Formula, Space group, Method, Result
CeFe2Si2, I4/mmm, DFT-r2SCAN, magnetic moment 1.2 Bohr magnetons per atom
triclinic Mn8O13F3, No. 1, r²SCAN+U, mean atoms-in-molecules (AIM) basin volume for Mn 7.1 Å³; mean atoms-in-molecules (AIM) basin volume for O 11.3 Å³; mean atoms-in-molecules (AIM) basin volume for F 10.6 Å³
orthorhombic MgFe2B4, No. 71, DFT-r2SCAN, largest sphere-integrated spin magnetic moment 2.09 μB
La8NiRuRh2, P2/m, DFT-r2SCAN, ρλ along the worst axis 25.5 ×10⁻¹⁶ Ω m²